First-principles data

CCC* → C2* + C* on Ru(0001) by harmonic transition-state theory on rev-vdW-DF2 (remark: this method missed its lab check on barriers; only an estimate, as no saddle converged) => log10(k_1/s⁻¹), forward step, T = 200 °C -1.1, log10(k_1/s⁻¹), forward step, T = 300 °C 1.4, log10(k_1/s⁻¹), forward step, T = 400 °C 3.1, log10 of the backward rate constant in site⁻¹ s⁻¹ at 300 °C and unit coverages -1.0
reaction Mo(PhEt)2* → Mo(cyclo[C(CHCH3)CHCHCHCHCH])(PhEt)* + H* on Mo(110) precovered with 0.6 PhEt per nm², 1.75 nm² cell, PhEt: ethylbenzene by harmonic transition-state theory on r²SCAN+rVV10//rev-vdW-DF2 (remark: the same calculation in rev-vdW-DF2 missed its lab check on clean surfaces' barriers; may be too fast, as any rise to the separated fragments isn't counted) => log10(k_1/s⁻¹), forward step, T = 200 °C 12.4, log10(k_1/s⁻¹), forward step, T = 300 °C 12.6, log10(k_1/s⁻¹), forward step, T = 400 °C 12.7